Relaxed structures from a DFT study of interstitial Ga near the interface of amorphous Al2O3 on amorphous InGa3Zn2O8

They can include metastable forms and reference structures, such as a clean host or a free molecule. Learned potentials proposed many of the starting structures, and made any amorphous part.

A periodic cell (Al104Ga61In20O316Zn40, charge +1), relaxed in HSE06:
541
Lattice="11 11 0 -11 11 0 0 0 25.3497" pbc="T T T"
O -3.124 9.364 0.23
O 7.857 9.361 0.189
Ga -2.638 14.929 0.21
Ga -2.669 3.936 0.28
O 0.283 9.906 0.289
O 0.264 20.906 0.258
In 2.52 3.891 0.413
In 2.526 14.907 0.4
O 5.576 7.18 0.605
Zn 7.505 11.289 0.629
O -5.372 7.203 0.747
Zn -3.429 11.311 0.705
Zn -7.412 11.67 0.676
Zn 3.587 11.692 0.675
Ga -1.411 9.08 0.933
Ga -5.461 16.233 0.927
Ga 5.533 16.25 0.934
Ga -1.426 20.081 0.908
Ga 3.443 7.327 0.978
Ga 3.413 18.345 0.983
O -2.036 5.487 1.129
O 3.683 5.458 1.119
O -2.06 16.485 1.124
O 3.68 16.479 1.106
In -0.006 6.194 1.25
O 1.523 7.724 1.185
O -5.181 14.188 1.196
O 5.808 14.187 1.186
In -0.031 17.186 1.216
O 1.493 18.719 1.161
O -2.011 2.849 1.613
O -2.026 13.855 1.596
O 0.347 0.992 1.739
Zn -0.063 2.878 1.683
O -7.723 10.107 1.734
O 3.293 10.117 1.721
O 0.355 11.999 1.739
O -8.012 13.296 1.663
O 2.982 13.317 1.665
Zn -0.079 13.88 1.657
Zn -9.57 9.694 1.87
Zn 1.451 9.703 1.895
O -2.006 10.539 2.14
O 8.98 10.537 2.11
O -4.703 11.341 2.18
O 6.284 11.352 2.154
O 0.769 4.48 2.326
O -1.121 7.787 2.327
O 0.75 15.479 2.319
O -1.129 18.786 2.299
Ga -4.937 13.083 2.604
Ga 6.049 13.089 2.601
O -7.079 7.815 2.746
O 3.958 7.822 2.726
O -4.996 16.527 2.747
O -5.006 5.502 2.769
Zn -2.69 6.388 2.778
Zn -2.694 17.4 2.765
O 7.25 8.011 3.023
O -3.739 7.984 3.108
Ga -0.697 11.378 3.133
Ga 10.276 11.373 3.122
Zn -2.298 3.62 3.32
Ga -5.386 7.284 3.278
Ga 5.632 7.296 3.302
Zn -2.324 14.657 3.282
Ga -7.152 9.863 3.445
Ga 3.869 9.888 3.429
In 7.299 10.013 3.431
Ga -8.151 13.008 3.443
Ga 2.831 13.026 3.446
In -3.707 9.993 3.461
O 0.386 9.836 3.591
O 0.368 20.833 3.567
O -6.328 13.534 3.839
O 4.66 13.537 3.849
O 0.978 6.732 3.856
Ga -0.267 8.074 3.95
O -3.714 13.416 3.949
O 7.27 13.409 3.948
Zn -6.199 15.567 3.869
Zn 4.79 15.572 3.903
O 0.969 17.728 3.856
Ga -0.28 19.067 3.924
Ga 1.293 4.829 4.06
O -8.124 11.35 4.125
O 2.875 11.359 4.108
Ga 1.263 15.822 4.055
O -1.004 1.844 4.255
O -2.3 5.212 4.307
Zn 2.83 7.142 4.27
O -0.983 12.821 4.28
O -2.315 16.224 4.304
Zn 2.816 18.125 4.304
O -5.578 9.744 4.372
O 5.44 9.778 4.359
O 1.782 2.959 4.546
O 3.135 5.215 4.635
O 1.756 13.952 4.564
O 3.108 16.193 4.659
O -2.365 10.645 4.938
O 8.636 10.666 4.922
O -8.046 8.913 5.008
O 2.986 8.922 4.979
O -5.879 7.199 5.112
O 5.169 7.231 5.112
Zn -9.405 10.335 5.087
Zn 1.629 10.333 5.108
Ga -2.668 12.488 5.215
Ga 8.311 12.496 5.222
Ga -5.48 13.444 5.538
O -0.944 7.99 5.619
Ga 5.493 13.444 5.552
O 5.919 15.25 5.61
O -5.078 15.255 5.585
O -0.995 18.979 5.574
Zn -0.288 2.915 5.827
O 0.549 4.699 5.793
O 0.526 15.703 5.795
Ga -6.386 8.829 5.944
Ga 4.649 8.867 5.927
Zn -0.295 13.924 5.857
O -4.331 12.141 6.122
In -3.181 4.961 6.216
O 6.663 12.171 6.159
In -3.184 15.948 6.222
Zn 4.827 5.859 6.352
Zn 4.829 16.852 6.4
O -2.225 2.835 6.498
In 2.467 3.827 6.477
O -2.217 13.825 6.5
In 2.453 14.875 6.484
Zn -0.231 6.315 6.59
Zn -0.255 17.34 6.567
In -1.879 9.523 6.676
In 9.11 9.531 6.667
O 0.64 10.277 6.707
O -6.917 13.421 6.709
O 4.049 13.441 6.721
O 0.56 21.265 6.655
O -6.445 10.411 6.972
O 4.541 10.454 6.962
O 7.065 9.163 7.15
O -3.887 9.138 7.232
O 0.973 2.459 7.374
Ga -4.68 10.779 7.355
Ga 6.311 10.809 7.397
O 1.382 18.026 7.417
O -1.792 5.699 7.474
O 1.356 7.044 7.471
O 0.968 13.523 7.473
O -1.79 16.692 7.479
O -4.678 5.992 7.642
O -4.666 17.033 7.603
O 3.668 5.054 7.676
O -6.749 8.023 7.749
O 4.231 8.046 7.697
Zn -9.51 11.569 7.729
Zn 1.472 11.636 7.749
O 3.652 16.064 7.735
Ga 0.881 19.716 7.715
Ga 0.897 8.739 7.786
O -2.09 11.218 8.031
O 8.822 11.195 8.082
O -0.878 19.646 8.32
O -0.867 8.786 8.429
Ga -6.531 12.884 8.417
Ga 4.421 12.901 8.429
In -2.954 13.134 8.476
In 8.011 13.178 8.47
Zn 2.932 6.689 8.633
Ga 3.855 9.766 8.616
Zn 2.929 17.727 8.643
In 6.18 7.835 8.688
Ga -7.123 9.762 8.653
O -4.869 12.102 8.695
O 6.094 12.142 8.724
In -4.799 7.786 8.776
O -8.951 9.495 8.849
O -7.841 11.714 8.844
O 3.12 11.713 8.847
O -3.9 14.94 8.852
Ga -5.569 15.816 8.853
Ga 5.429 15.804 8.927
O -3.9 3.958 9.034
O 2.071 9.426 8.977
Ga 0.326 2.712 9.12
Zn -2.222 5.08 9.236
Ga 0.354 13.713 9.234
Zn -2.212 15.983 9.183
O 0.269 0.849 9.529
O -1.377 3.172 9.523
O -5.512 9.634 9.627
O 5.454 9.681 9.596
O 0.28 11.833 9.65
O -1.366 14.151 9.591
O -6.51 14.277 9.62
Ga -1.38 10.884 9.738
O 4.464 14.264 9.656
O 1.564 3.889 9.796
O 4.819 6.294 9.847
Ga 9.602 10.957 9.782
Ga -1.471 7.808 9.854
Ga -1.461 18.871 9.858
O -6.139 6.274 9.951
O -3.184 7.184 9.951
O 1.573 14.841 10.043
O -3.246 18.546 9.998
O -0.851 6.166 10.342
Zn -9.104 11.034 10.302
O -0.901 17.145 10.336
Zn 1.957 11.054 10.359
O -2.767 11.916 10.512
O 8.186 11.983 10.547
Zn -4.696 11.176 10.57
Zn 6.249 11.219 10.601
O 2.192 17.988 10.632
Ga 3.051 3.248 10.747
O 2.248 6.829 10.662
O -1.066 20.444 10.826
O -1.21 9.399 10.903
Ga 3.146 14.273 10.919
In 0.796 5.305 11.174
In 0.937 16.468 11.201
O -8.012 9.83 11.278
O 2.958 9.831 11.39
O -8.569 12.693 11.481
Ga 4.206 6.258 11.604
O 2.506 12.679 11.59
In -1.89 2.497 11.69
Ga 4.399 17.381 11.745
Zn -3.192 6.222 11.754
Ga 2.21 8.282 11.849
In -1.921 13.456 11.77
O -3.119 15.191 11.89
Zn -3.507 18.349 11.919
Ga 2.179 19.372 11.929
O 3.296 4.608 11.981
O -5.663 11.987 12.037
O -0.047 3.35 12.101
O 3.592 15.648 12.088
O -2.786 4.375 12.189
O 5.412 11.858 12.233
O -0.478 15.076 12.198
Ga -1.766 16.544 12.154
O -0.587 0.627 12.355
O 5.931 6.225 12.35
O -4.944 6.855 12.419
Zn -7.313 11.164 12.497
Zn 3.739 11.058 12.65
Ga 1.028 1.458 12.727
Ga -1.158 9.006 12.719
O -0.579 12.13 12.731
Ga -1.007 20.759 12.745
O 3.547 7.495 12.902
O -2.526 7.786 12.93
O 0.614 8.237 12.874
O 8.184 8.879 12.874
Ga 1.198 12.412 12.924
O -7.488 7.542 12.952
O 0.6 19.524 13.005
Al -4.231 15.875 13.075
O 0.688 5.539 13.245
O 0.823 16.829 13.296
Ga -4.793 12.847 13.384
Ga -4.278 8.223 13.504
O -8.988 11.049 13.513
O -2.977 12.745 13.504
O -5.342 14.592 13.474
Zn 3.833 4.126 13.744
O 2.053 10.998 13.684
O 8.222 12.974 13.749
O 6.12 14.412 13.729
Al 0.12 3.987 13.827
O -4.455 10.002 13.759
Ga 6.297 12.488 13.751
Zn 4.336 15.08 13.789
Al -3.164 4.011 13.886
O 1.343 13.886 13.93
Al 0.242 15.27 13.957
O 1.249 2.649 14.078
Al 0.73 6.998 14.17
O -1.264 10.029 14.236
Al 0.686 18.263 14.301
Ga 7.196 9.036 14.391
O 6.512 10.693 14.491
Ga -1.597 11.912 14.496
O -1.453 4.059 14.63
O 9.748 10.234 14.583
O -3.697 16.631 14.646
Al 3.781 7.553 14.713
O -1.353 15.38 14.715
Al -7.233 7.575 14.772
O -3.515 5.562 14.851
O 4.214 5.764 14.979
Ga 9.318 12.005 14.995
O 4.235 16.775 14.958
O -5.171 7.655 15.112
O 5.775 7.812 15.114
O -7.541 9.358 15.09
Al -8.95 10.473 15.143
O -5.448 12.393 15.112
O 2.103 6.832 15.198
O -0.666 7.297 15.154
O 3.38 9.273 15.178
O -0.837 18.304 15.249
Al -4.499 10.851 15.271
Al -2.033 16.916 15.304
O 2.111 17.966 15.279
Al 2.06 10.497 15.371
O 3.255 3.461 15.516
O 5.441 12.605 15.494
O 3.317 14.535 15.508
Al -5.126 5.887 15.68
Al 5.837 5.937 15.69
Al -2.196 6.519 15.683
Al -1.034 9.017 15.681
O -0.564 13.001 15.713
O 0.979 15.448 15.736
O 0.829 4.319 15.848
Al 1.535 13.682 15.761
Al 2.599 16.267 15.796
Al 1.498 2.521 15.854
Al 2.53 5.193 15.877
O -2.887 11.271 15.919
O 8.104 8.631 16.003
Al -1.095 20.035 15.999
O 0.738 20.567 15.998
O -0.419 1.974 16.058
O -2.636 8.262 16.068
O 0.574 9.713 16.107
O -8.696 11.951 16.07
O 2.223 12.097 16.094
Al -6.192 13.731 16.146
Al 6.363 11.292 16.242
O 8.16 11.475 16.332
Al -1.047 3.725 16.418
Al 4.725 13.916 16.397
Al -1.402 14.464 16.377
O -5.196 9.84 16.517
O -5.245 15.21 16.471
O 5.808 15.298 16.619
Al -4.298 8.291 16.748
Al -6.855 9.383 16.736
O -2.756 3.075 16.937
Al 6.583 8.268 16.906
Al 4.023 9.277 16.855
O 5.653 9.828 16.887
O -3.059 13.798 16.907
O -2.139 16.134 16.901
O -1.858 5.333 16.964
O -6.85 7.677 17.034
O 4.099 7.584 17.132
O -4.175 6.467 17.192
O -4.325 17.449 17.21
Al -3.581 4.588 17.348
Al -3.743 15.394 17.371
O 2.792 10.255 17.514
Al -3 12.144 17.465
O 2.606 5.31 17.621
O -8.045 10.186 17.642
O -6.605 12.958 17.645
O 2.718 16.381 17.569
Al 8.118 12.536 17.721
Al 1.2 20.617 17.736
O 1.657 2.6 17.79
O 1.475 13.711 17.769
Al 1.064 9.649 17.864
Al -8.228 12.026 17.904
O 4.133 13.206 17.858
Al 2.628 12.112 17.954
O 6.462 12.087 18.021
O -0.78 20.158 18.044
O -0.881 14.41 18.149
O -0.528 3.564 18.246
Al 2.892 6.956 18.218
Al 2.968 18.041 18.155
O 1.45 18.951 18.227
O 1.482 7.988 18.288
Al 1.274 4.364 18.423
O -0.664 9.154 18.407
O -4.409 11.596 18.364
Al 1.433 15.428 18.367
Al 0.059 1.86 18.528
O -4.023 8.597 18.481
O -10.038 11.211 18.549
O -1.601 11.822 18.499
O 0.196 16.659 18.529
O 6.966 8.486 18.621
O 0.942 11.319 18.606
Al -0.084 12.889 18.583
O 0.248 5.793 18.716
O 9.462 11.989 18.684
Al -1.472 15.999 18.92
Al -0.177 18.387 18.927
Al -1.426 5.13 19.003
Al -3.643 6.899 18.973
Al -3.67 17.758 18.963
O -3.372 4.809 19.095
Al -0.164 7.496 19.081
O -3.483 15.783 19.085
O -1.91 17.807 19.051
O -1.913 6.904 19.184
Al -5.79 12.554 19.206
Al 5.153 12.615 19.221
Al 9.558 10.315 19.33
Al -4.54 10.078 19.424
Al -1.492 10.311 19.45
O 4.651 9.262 19.627
O -6.178 9.349 19.667
O -7.518 11.931 19.651
O 3.394 11.879 19.694
O 3.508 6.739 19.841
Al 6.387 9.764 19.757
O 3.539 17.832 19.789
O 1.98 4.233 20.122
O -4.955 6.449 20.082
O -4.965 13.894 20.142
O 2.03 15.296 20.086
O 0.62 1.896 20.238
O 6.028 6.427 20.156
O 8.079 10.189 20.225
O 6.044 13.902 20.207
O -2.986 10.109 20.3
O 0.531 12.99 20.271
Al -9.906 11.145 20.45
Al 1.036 11.23 20.505
O 5.828 11.431 20.45
Al -4.801 15.676 20.549
Al 6.244 15.699 20.529
Al 4.895 7.757 20.638
O -8.789 9.745 20.589
O 2.058 9.728 20.59
O -5.236 11.462 20.647
O 0.279 18.47 20.638
O -1.119 4.728 20.717
Al -6.001 7.836 20.654
Al 3.736 10.397 20.655
Al -7.113 10.483 20.681
O -1.136 15.688 20.661
O 0.233 7.494 20.809
O -0.441 21.304 20.755
Al 3.009 5.46 20.905
O -0.534 10.476 20.872
Al 3.054 16.551 20.871
Al 1.415 3 21.278
Al 1.416 14.084 21.255
O 4.445 4.559 21.421
O 6.357 8.767 21.362
O 4.476 15.647 21.42
Al 6.685 12.717 21.518
Al -4.348 12.802 21.483
Al 0.121 16.831 21.532
Al 1.809 19.158 21.523
Al 0.138 5.803 21.601
Al 1.766 8.162 21.59
O -4.66 8.558 21.644
O -7.322 8.188 21.894
O 3.641 8.265 21.89
Al -3.307 9.547 21.944
Al 7.742 9.688 21.908
O 1.875 17.278 21.946
O -3.731 4.922 22.044
O 1.887 6.25 21.999
O -2.67 13.33 21.971
O 8.351 13.399 21.951
O -3.733 15.851 22.027
Al -2.07 4.239 22.128
Al -2.05 15.196 22.127
O -9.899 11.416 22.254
O 1.11 11.458 22.292
O -8.215 13.42 22.28
O 2.786 13.493 22.256
O 0.524 3.966 22.414
O 3.989 10.957 22.427
O 0.508 15.029 22.391
O -6.998 10.911 22.497
Al -0.287 10.217 22.636
Al -0.276 21.22 22.582
O -1.802 9.034 22.741
O 7.081 11.16 22.734
Al -6.773 14.349 22.683
Al 4.248 14.407 22.659
O -1.152 17.064 22.739
O -1.814 20.118 22.738
O 5.708 13.441 22.847
O -1.132 5.94 22.879
O -3.807 11.087 22.876
O -5.286 13.424 22.859
Al -8.431 11.794 23.048
Al 2.586 11.866 23.04
O 0.889 19.845 23.019
O 0.907 8.876 23.078
O 5.114 6.463 23.252
Al -4.346 16.776 23.411
Al -4.358 5.8 23.451
O -5.931 6.41 23.487
Al -6.708 7.937 23.495
Al 4.27 7.934 23.48
Al -5.536 10.815 23.537
Al 5.44 10.84 23.475
Al -2.481 12.354 23.462
Al -1.67 18.503 23.523
Al -1.665 7.454 23.574
Al 8.758 12.752 23.562
O -1.672 3.594 23.942
O -0.976 11.485 23.896
O 10.068 11.577 23.882
O -1.677 14.782 23.925
O -3.343 7.128 24.044
O 5.484 9.157 24.047
O -3.354 18.145 23.966
Al 0.098 3.986 24.08
Al 0.086 14.978 24.062
O -5.536 9.158 24.162
O -6.876 14.495 24.432
O 4.122 14.49 24.421
O 2.961 8.025 24.636
O -8.046 8.055 24.637
O -8.85 11.545 24.697
O 2.163 11.572 24.69
O -4.283 4.612 24.829
Al 1.13 8.408 24.804
Al -5.229 13.584 24.777
Al 5.76 13.576 24.758
O -4.313 15.611 24.807
Al 1.118 19.405 24.764
O -5.83 11.867 24.914
O 5.165 11.85 24.891
O -3.412 12.917 24.866
O 7.572 12.93 24.869
O 0.97 5.173 25.011
O -0.644 7.707 25
Al 6.647 8.205 25.009
O 0.97 16.16 24.998
O -0.666 18.714 24.967
O 0.597 2.622 25.09
Al -4.346 8.203 25.077
O 0.562 13.604 25.062
Al 0.454 0.767 25.234
Al 0.455 11.764 25.228
